Computed values

abstraction reaction GeCl2 + SiCl3 → GeCl + SiCl4 in the gas phase | r²SCAN-D4//ωB97X-D3(BJ) | reaction enthalpy ΔHr (298 K) -34.4 kJ mol⁻¹
an extra Au atom in amorphous Pd80Si20, relaxed from the largest voids, mean over sites | r2SCAN (remark: a learned potential made the glass) | q_Bader(Au) at the lowest-barrier saddle point -0.33 e | VB(Au) at the TS of the lowest-Ea hop 18.1 Å3 | on-site magnetic moment of gold at the saddle point of the lowest-activation-energy hop 0 Bohr magnetons | nearest-neighbor distance of Au at the saddle point of the lowest-barrier hop 2.50 angstrom
hydroxylated α-Al2O3(0001) slab carrying 15.3 bridging OH groups per square nanometer of surface, C atom (bonded to 3 H and O; one of 3 alike) of intact adsorbed Al(OMe)3, θ = 0.73 nm⁻² | HSE06 ΔSCF on r²SCAN+rVV10 geometries (remark: not checked against measurements) | core-level C 1s binding-energy shift (relative to C bonded to 3 H and O in gaseous Al(OMe)3) -1.19 eV
otherwise clean AlSb(110), reaction CH3* + H* → CH4(g) (recombinative desorption) at two bonded surface atoms (Al-CH3 and Sb-H), 1.61 nm² cell | transition-state theory on RPBE//r²SCAN+rVV10 (remark: r2SCAN+rVV10 missed its lab check on barriers) | log10(k/s⁻¹) at 400 °C 4.2 | log10(k/s⁻¹) at 550 °C 5.7 | log10(k/s⁻¹) at 700 °C 6.8
NH2/NH-terminated β-Si3N4(10-10) (4.5 NH2 nm⁻², 4.5 NH nm⁻²), band of the N-H stretch of hydrogen-bonded NH bonded to Hf and Si (one mode per cell) at the reacting site after the step N-H* + HfCl4 → N-HfCl3* + HCl, computational cell 1.3 nm² in area | PBEsol (remark: not checked against measurements; the product may have lower forms) | IR intensity per cell with the field normal to the surface 1.2 km/mol
rutile TiO2 with 1 Ti replaced by Gd and 1 interstitial hydrogen in a supercell of 16 formula units, most stable configuration found, cell and ions fully relaxed, P1 symmetry, ideal rutile axes (a ≤ b) | PBEsol (remark: not checked against measurements; the rutile cell can't hold a distortion that may lower it; undoped rutile TiO2 comes out much too soft; includes local shifts around the defects) | avg. Ti polar shift ∥ a 0.013 angstrom | average polar displacement of Ti along b 0.027 angstrom | average polar displacement of Ti along c 0.043 angstrom
clean Ir(111) single-crystal surface, ordered monolayer of the amine C18H39N (R-NH2 → RNH2*, R = octadecyl) | optB88-vdW on rev-vdW-DF2 geometries (remark: this kind of calculation missed its lab check) | surface density that minimises the energy per adsorbed molecule (3.93, 4.49 and 5.24 compared) 3.93 molecules/nm²
h-boron nitride, pair made of B on the N site and Mg incorporated on the B sublattice, at the measured lattice, charge +2, spin 1/2, about Cs symmetry, nucleus: B with 3 N at 1.53 to 1.62 Å, part of the defect and with the most spin | PBEsol on HSE06 geometries (remark: the sign means little, as η is near 1) | nuclear quadrupole coupling constant of ¹¹B -0.87 MHz
amorphous In-Ga-Zn-O (In:Ga:Zn = 10:1:1), In atom (bonded to 6 O at 2.07 to 2.48 Å), quenched structure 7, no defects | r²SCAN with semicore states (remark: such values missed their lab check, which had only other elements; a learned potential made the glass) | indium-115 quadrupolar coupling C_Q -324 MHz
(001)-oriented ferroelectric Hf0.5Zr0.5O2 film (Pca2_1) sandwiched between short-circuited TaC(001) electrodes, 8 cation planes thick, ordered alloy, rock-salt TaC strained to fit the film, abrupt single-domain model, polarization counted from cubic fluorite, at the interface that the polarization points away from | r²SCAN+rVV10 (remark: not checked against measurements; the electrode is strained by up to 5.3%; the film reconstructed here) | N_contacts/A for Zr(film)–Ta(electrode) 11.4 per nm² | shortest contact distance between film Zr and electrode Ta atoms 3.30 angstrom | average Zr(film)–Ta(electrode) bond length 3.51 angstrom
amorphous InZnO_x (In/Zn = 2/1), O atom (bonded to 3 In and 1 Zn; 3.08 Å from the defect) at an O vacancy holding two H (charge +2; as one H on metal and a hydroxyl; the missing O was bonded to 1 In and 2 Zn; nearest metals Zn at 1.7 Å, In at 2.1 Å, Zn at 2.5 Å, In at 3.4 Å and In at 3.5 Å) | HSE06 on r²SCAN geometries (remark: such values missed their lab check; a learned potential made the glass; the sign means little, as η is near 1) | NQCC C_Q for ¹⁷O 2.92 MHz
zinc(II) selenide, Sc incorporated on the Zn sublattice, charge +1, atom: Se with 3 Zn at 2.50 Å and 1 Sc at 2.56 Å, 2.6 Å from the defect | PBEsol ΔSCF on r²SCAN geometries (remark: such values missed their lab check, which had only other elements) | Se 3d BE shift vs. pristine crystal 0.39 eV
monoclinic HfO2 (P21/c), Sn on Hf's site next to Y on Hf's site, charge 0, spin 1/2, about C1 symmetry, nucleus: O with 3 Hf at 2.05 to 2.13 Å, 2.74 Å from the atom with the most spin | PBEsol on HSE06 geometries | ¹⁷O A_iso -2.37 MHz | anisotropic part b of the ¹⁷O hyperfine interaction (A∥ = a_iso + 2b) -6.26 MHz | Voronoi atomic spin population ρ 0.039 electrons
vanadium (Im-3m), B interstitial, minimum-energy position, CN = 6 (B–V), via dissociation of B2H6 into dissolved B and free H2 | PBEsol on rescaled r²SCAN geometries (remark: the same calculation in r2SCAN missed its lab check on heats of solution; run without spin, though r2SCAN would give the crystal moments) | solution energy without ZPE correction 0.25 eV | ZPE-corrected solution energy (ZPE from r2SCAN) -0.07 eV
ordered Hf0.5Zr0.5O2 (Pc), pair made of F incorporated on the O sublattice and F incorporated on the O sublattice, polar orthorhombic phase, Hf and Zr in alternate (001) planes, charge +1, spin 1/2, on the O site with 1 Hf and 2 Zr at a mean 2.11 Å and the O site with 2 Hf and 1 Zr at a mean 2.11 Å, about C1 symmetry, nucleus: Zr with 7 O at 2.03 to 2.30 Å, 3.47 Å from the atom with the most spin | PBEsol on HSE06 geometries (remark: this charge is never the stable one) | Voronoi atomic spin population ρ 0.010 electrons
rearranged form of bare C54-TiSi2(001), after adsorbing 7.7 F per nm², reaction HF(g) → F(surface) + 1/2 H2(g), 1.57 nm² cell | rev-vdW-DF2//r²SCAN+rVV10 (remark: not checked against measurements; a rebuilt layer, which a real surface needn't reach) | cumulative average reaction energy up to this coverage, starting from zero -1.51 eV
Sn_5 on bare Ge(100)-p(2×2) featuring buckled surface dimers, no passivation, no reaction with the surface | PBEsol (remark: the same calculation in r2SCAN+rVV10 missed its lab check; the flat form isn't level) | flat-lying to heaped or upright conversion energy 0.81 eV
dissociation of adsorbed SiHCl3 into SiHCl2* and Cl* on the Co/Si-terminated (100) surface of CoSi at a Cl precoverage of 8.5 nm⁻², slab area 1.17 × 10⁻¹⁴ cm² per cell | r²SCAN+rVV10//rev-vdW-DF2 (remark: the same calculation in rev-vdW-DF2 missed its lab check on clean surfaces' barriers; the saddle has no imaginary mode on a rigid slab; the layer rearranges into a higher form than its reference, and a lower one may exist; the slab's lower magnetic state isn't used; it binds differently on the clean surface) | ΔΔE_TS (covered − clean, each vs. gas phase) 3.55 eV
dissociation of adsorbed AlCl3 into AlCl2* and Cl* on the Al/Rh-terminated (110) surface of RhAl at a Cl precoverage of 5.9 nm⁻², slab area 1.01 × 10⁻¹⁴ cm² per cell | optB88-vdW//rev-vdW-DF2 (remark: the same calculation in rev-vdW-DF2 missed its lab check on clean surfaces' barriers; an adsorbed state may be short-lived; the saddle has no imaginary mode on a rigid slab; the layer rearranges into a higher form than its reference, and a lower one may exist) | activation energy from the adsorbed reactant 0.50 eV
substitutional Li on the Ti site in amorphous TiB2, mean across local environments, one per site | r2SCAN (remark: not checked against measurements; a learned potential made the glass; other atoms move most in some hops; some hops end in hardly any well; sites were chosen for an easy hop of the host's atom) | hopping barrier to a neighbouring vacant Ti site 0.58 eV | vacancy-assisted diffusion activation energy measured from the Ti self-diffusion value (difference of migration barriers, less the binding to the vacancy) -1.14 eV
bare W(110), surface W atom (bonded to 10 W, and to I of the adsorbate; level with the adsorbate-free surface's top heavy atom; one of 2 alike) beside reacted HI (split into I (on W) and H (on W)), coverage 0.88 per nm² | PBEsol ΔSCF on r²SCAN+rVV10 geometries (remark: its lab check passed, but had no case like this; other products may be lower) | W 4f7/2 core-level binding energy (CLBE, Fermi-level reference, aligned to one measured peak) 31.18 eV | tungsten 4f7/2 core-electron binding energy shift (ΔCEBE) from the same level in the substrate -0.21 eV
ScF3(100) at its fivefold site, ligand transfer F* + AlCl(CH3)2 → CH3* + AlFCl(CH3), which hands CH3 to a top Sc atom (originally bonded to 5 F; already with 2 CH3 in place of as many F), 1.62 nm² cell | rev-vdW-DF2//r²SCAN+rVV10 (remark: not checked against measurements; other bonds change too; the product has a lower form) | overall reaction energy, separated reactants to separated products 1.45 eV | ΔE_des of the gaseous product 1.11 eV
a-Al2O3/a-InGaZn4O7 stack, O atom (bonded to 1 Al at 1.79 Å, 2 Zn at 1.93 to 1.97 Å and 1 Mg at 2.17 Å; bonded to the added Mg; 0.5 Å into the amorphous InGaZn4O7 from the interface) at Mg on Zn's site with added H (charge +1; 2.2 Å into the amorphous InGaZn4O7 from the interface) in a stack | r²SCAN ΔSCF on HSE06 geometries (remark: atoms' shifts narrowly missed their lab check; one small model of the interface) | O 1s core-level shift relative to the same atom in the defect-free structure 0.46 eV
gas-phase ion-pair formation e⁻ + Pt(CO)3(NMe3) → Pt(CO)2(NMe3)⁻ (as loosely held pieces) + CO⁺ + e⁻ | B2GP-PLYP-D3(BJ)//ωB97X-D3(BJ) (remark: not checked against measurements) | thermochemical threshold at 0 K 14.42 eV